Se vacancy with added N near the interface of amorphous HfO2 on monolayer WSe2, 1.6 Å into the monolayer WSe2 from interface 1; HSE06+D3(BJ) (remark: one site in one model; this method missed its lab check); transition level above valence band of monolayer WSe2 (0/-1) 0.31 eV